Compound; Symmetry; Theory; Magnetic moment [Bohr magnetons per atom]
WSb2O6; #42; optB86b-vdW; 0.00